First-principles data

Calculations on BeHg$_3$Te$_4$(100) (space group I$\bar{4}$2m) (12.6 Å film) with PBEsol (remark: doubtful: the cells may differ in a second way, such as a distortion that only some of them made, so their differences needn't come from the stated change) yield an ionization energy of 5.0 eV.
Calculations on Ni$_2$GaS$_3$(010) (space group Cc) (5.4 Å film) with r2SCAN+rVV10 yield a density of states within about 0.2 eV of the Fermi level of 0.947 states/eV per atom.
With SevenNet-l3i5 (machine-learned potential), we obtain for TiTaC$_2$(10$\bar{1}$0) (space group P$\bar{3}$m1) (8.9 Å film) a surface energy of 3.5 J/m2.
With BEEF-vdW, we obtain for Zr$_4$MoGe$_3$ (space group I4/mcm) a density of states within about 0.4 eV of the Fermi level of 0.650 states/eV per atom.
Calculations on H substituting for O (site 3 of 3) in Lu2Si2O7 (space group C2/m) (1 in 28) with MS1 (remark: doubtful: it includes the strain energy of another functional's geometry) yield a substitution energy of 6.8 eV.
With SOGGA, we obtain for neutral $\mathrm{V_{In}}$ (site 3 of 5) in La$_2$CuIn$_7$ (space group P4mm) (30-atom cell, from the pure elements) (remark: doubtful: it includes the strain energy of another functional's geometry) a formation energy of 0.1 eV.
Calculations on $\mathrm{La_{W}}$ in wolfram (space group Im$\bar{3}$m) (12.5% La) with MN15-L yield a density of states within about 0.4 eV of the Fermi level of 0.563 states/eV per atom.
Calculations on $\mathrm{Pb_{Bi}}$ in cesium nonachlorodibismuthate (space group P321) (1 in 4) with PBEsol yield a substitution energy of 0.9 eV.
With vdW-DF3-opt2, we obtain for Na substituting for Hf in HfZrV4 (space group F-43m) (1 in 4) a substitution energy of 2.6 eV.
With HSE06, we obtain for VGeSb(100) (space group P4/nmm) (5.4 Å film) a density of states within about 0.2 eV of the Fermi level of 0.375 states/eV per atom, a spin polarisation near the Fermi level of -53.10 % and a largest spin moment on one atom of 2.123 μB.
Calculations on a neutral O interstitial in MoPt2 (space group Cmcm) (36-atom cell) with r2SCAN yield a density of states within about 0.4 eV of the Fermi level of 0.559 states/eV per atom.
Calculations on neutral $\mathrm{Zn_{Cd}}$ (site 1 of 6) in Cd$_6$ZnS$_2$Se$_5$ (space group R3m) (42-atom cell) with r2SCAN yield a calculated widest gap near the Fermi level of 1.119 eV and a calculated gap between filled and empty levels of 1.119 eV.